formula  space group  case  functional  remark  result
Zn  P63/mmc  cleavage on the (11-20) plane, cut between atomic planes 1.30 Å apart  PBEsol on rescaled r²SCAN geometries  not checked against measurements; may depend on the slab's thickness  relaxed W_sep (1×1 cell, total for the two surfaces) 2.23 J/m2
interface-adjacent H interstitial at the coherent In0.5Ga0.5As/InP(001) heterointerface  -  3.1 Å into In0.5Ga0.5As off interface 1, relaxed to 1 As bond(s) at charge +1 and to 1 Ga bond(s) at charge -1  HSE06 hybrid DFT  one site in one model; one charge is only metastable; this method missed its lab check; includes rebonding  ΔQ (+1/-1) 12.2 amu^½ Å
indium gallium oxide (amorphous, 1 In per 1 Ga)  -  Ga atom (bonded to 4 O; 3.08 Å from the defect) at an O vacancy holding two H (charge +2; as one H on metal and a hydroxyl; the missing O was bonded to 3 Ga; nearest metals Ga at 1.9 Å, Ga at 2.0 Å, Ga at 2.4 Å, In at 3.3 Å and Ga at 3.3 Å)  r2SCAN meta-GGA  such values missed their lab check; a learned potential made the glass  ⁷¹Ga QCC (C_Q) 14.0 MHz; quadrupole asymmetry parameter η 0.46
Os2Al3  I4/mmm  free-standing (101) nanofilm (thickness 3.09 nm), 51 atomic planes thick, aluminum outermost on each side, initially 0.59 Å from the aluminum plane beneath  RPBE on rescaled r²SCAN geometries  functionals differ widely on its moments  electronic density of states at the Fermi energy, N(EF) 0.353 states/(eV atom)
3R-molybdenum disulfide  R3m  Si_S center, at the 3a Wyckoff position with 3 Mo nearest neighbours, average distance 2.40 Å  DD-RSH-CAM  a lower state may be missing  zero-phonon line for electron capture in charge state 0 0.97 eV; dFC (electron capture, initial charge state 0) 0.12 eV; mean phonon energy ħω for electron capture at q = 0 39 meV; lower-bound estimate of the Huang–Rhys parameter S for electron trapping in charge state 0 3.0; classical barrier for electron capture by multiphonon emission at a center of charge 0 1.51 eV; Eem (radiative e⁻ capture, initial charge 0) 0.85 eV
a 3-atom Nb cluster on α-cristobalite SiO2(101) with 2.4 OSiMe3 and 2.4 OH per nm²  -  lowest form found, unreacted with the surface  DFT (PBEsol)  the same calculation in r2SCAN+rVV10 missed its lab check; an atom lies within the surface; may include a change of the surface itself; rests on an intact structure that is metastable against reacting with the surface; a cluster reacted with the surface in this method; the heaped form may be barely stable, or a saddle  Eb/n relative to isolated adatoms (positive = attractive) 3.09 eV
attack of two HF molecules in water that cleaves the Ti–O bond of Ti(OH)3-OTi(OH)3 (a molecular model of TiO2)  -  with 3 extra waters treated explicitly, 1 mol L⁻¹ preassembled etchant, metal first coordinates the incoming group  LC-ωPBE-D3(BJ)/SMD//B3LYP-D4  this method missed its lab check; includes the metal's uptake of water; the metal may hold too few waters; forms with a further bridge, which can be much lower, were left out  Gibbs energy change ΔG for forming the prereaction complex from the separated reactants at 25 °C -8.9 kJ/mol; Gibbs free energy change at 25 °C from the separated reactants to transition state 1 (Ti-F bond-forming step) 2.6 kJ/mol; G(first intermediate) − G(separated reactants) at 25 °C (intermediate with the bond intact and a new non-water group on the metal) -45.0 kJ/mol; Gibbs free energy of TS2 (Ti–F bond formation) relative to the separated reactants at 25 °C -20.5 kJ/mol; ΔG(IM2) relative to isolated reactants (bond unbroken, new metal-bound group other than H₂O, T = 25 °C) -76.4 kJ/mol; free energy at 25 °C of the third activated complex (cleavage of the Ti-O bond) with the separated reactants taken as zero -38.8 kJ/mol
ZnInGaO4 (indium gallium zinc oxide)  R3m  modeled as an ordered crystal  r2SCAN meta-GGA  -  maximum principal value of the onsite force-constant tensor Φii of the zinc atom 11.0 eV/Å²